* Y2MgCa [P4mm], Zr-on-Ca substitution, 1 in 8: SG4 substitution energy 0.79 eV
* monoclinic disilver carbonate, Ir-on-Ag substitution, 1 in 12: r2SCAN meta-GGA substitution energy 2.71 eV
* Ni5Pt3 [C2/m], Fe-on-Ni substitution (next to 9 Ni and 3 Pt), 1 in 15: DFT (PBEsol) substitution energy -0.47 eV
* Cd4STe3 [Pmm2], Cl substituting for S, 1 in 4: HSE06 hybrid DFT substitution energy 0.74 eV
* Nb2Ti2SrO6 [Cmmm], N-on-O substitution (3-fold site), 1 in 18: SevenNet-l3i5 (machine-learned potential) substitution energy 2.92 eV
* CrO2F2 (chromium difluoride dioxide) [P21/c], S-on-O substitution (site 1 of 2), 1 in 16: r2SCAN+rVV10 (remark: doubtful: a label or description may not fit the structure that was computed) substitution energy 2.12 eV
* α-Cu3V2O8 [P-1], C substituting for O (site 2 of 4), 1 in 16: r2SCAN+D3(BJ)-ATM (remark: doubtful: it includes the strain energy of another functional's geometry) substitution energy 4.83 eV
* TaLaBa2O6 [R-3], Ca-on-Ta substitution, 1 in 4: BLYP (remark: doubtful: it includes the strain energy of another functional's geometry) substitution energy 8.01 eV
* K2NiF4-type calcium orthosilicate, Sn-on-Ca substitution, 1 in 10: r2SCAN meta-GGA substitution energy 5.80 eV
* Ga2TeS [Cm], Hg substituting for Ga (site 1 of 6), 1 in 18: HSE06+D3(BJ) substitution energy 1.73 eV
* Ag7Al3 [P-1], Sn substituting for Al (next to 12 Ag), 1 in 9: PET-OMAD-S (machine-learned potential) substitution energy 0.34 eV
* Al3Ru2 [I4/mmm], Pb-on-Ru substitution, 1 in 18: SevenNet-0 (machine-learned potential) substitution energy 2.63 eV
* CuNiSr2Sb2 [P-6m2], Al-on-Ni substitution, 1 in 4: HSE06 hybrid DFT (remark: doubtful: it includes the strain energy of another functional's geometry) substitution energy -0.17 eV
* CuPt2SrSi2 [P-3m1], Ge-on-Si substitution, 1 in 8: MACE-MPA-0 (machine-learned potential) substitution energy 0.29 eV
* wurtz-stannite CdAg2SiS4, Nb-on-Cd substitution, 1 in 4: r2SCAN meta-GGA substitution energy 1.78 eV
* Hf2IrNi3Si4 [P-4m2], Co substituting for Ni (8-fold site), 1 in 12: r2SCAN+rVV10 substitution energy 0.04 eV